First-principles data

Q: What does RPBE//r²SCAN+rVV10 give for gaseous GaF2(CH3) (remark: only r2SCAN+rVV10 has a lab check's verdict)?
A: The dimerisation energy per dimer, negative if bound is -1.17 eV.

Q: What does ωB97M-V//r²SCAN+rVV10 give for gaseous InFBr2 (remark: only r2SCAN+rVV10 has a lab check's verdict)?
A: The dimerisation energy per dimer, negative if bound is -2.05 eV.